DFT results

We ran DFT (LDA) on a bilayer of GaSe-type Ga2SSe (Se-Ga-Ga-S from the bottom) on GaS in AbbA CaaC stacking (stacking written from the bottom layer up, anion sites capitalized, lattice mismatch fully accommodated by strain) (remark: not checked against measurements) and found that its total energy relative to the AbbA BccB-stacked bilayer is -3.47 meV per unit cell, its vertical distance between the nearest atomic planes of adjacent layers is 3.074 angstrom, its out-of-plane potential difference (top minus bottom, in vacuum) is -169.3 mV, its interlayer shear mode of rigid layers is 16.0 cm⁻¹ and its interlayer breathing mode frequency in the rigid-layer approximation is 27.8 cm⁻¹.